Simulation summary

NiAuIn2 (space group P-3m1); r2SCAN meta-GGA; unscreened Drude plasma frequency ħω_p: 7.07 eV; minimum principal-axis bare plasma energy ħω_p,min: 5.56 eV; lowest plasmon excitation energy: 10.33 eV; −ε_1/ε_2 at 633 nm: 0.45; solar absorptance α_s (opaque): 30 %; VLT (10 nm film): 25 %